First-principles data

According to DFT-PBEsol, Zr<sub>3</sub>Cr<sub>2</sub>C<sub>2</sub>N<sub>3</sub> (R3m) has a D<sub>calc</sub> of 6.850 g/cc, a mean NN distance of 2.168 Å, a cell parameter a of 3.160 Å, a c-axis lattice parameter of 37.31 Å and a mean bond length between the Zr site and its 6 nearest neighbours of 2.273 Å. According to DFT-r2SCAN, SnCd<sub>5</sub>S<sub>2</sub>Se<sub>4</sub> (C2/m) has a D<sub>calc</sub> of 6.420 g/cc, a mean NN distance of 2.757 Å, a cell parameter a of 17.41 Å, a cell length b of 4.026 Å, a c-axis lattice parameter of 8.045 Å and a conventional-cell β of 103.3 deg. At the DFT-r2SCAN level, HgCdSeTe (R3m) shows a D<sub>calc</sub> of 6.660 g/cc, a mean NN distance of 2.709 Å, a cell parameter a of 4.514 Å, a c-axis lattice parameter of 22.02 Å and a mean bond length between the Cd site and its 4 nearest neighbours of 2.765 Å. At the DFT-r2SCAN level, LaPdAs (P-6m2) shows a D<sub>calc</sub> of 7.872 g/cc, a mean NN distance of 2.768 Å, a cell parameter a of 4.381 Å, a c-axis lattice parameter of 4.065 Å and a mean bond length between the La site and its 12 nearest neighbours of 3.245 Å.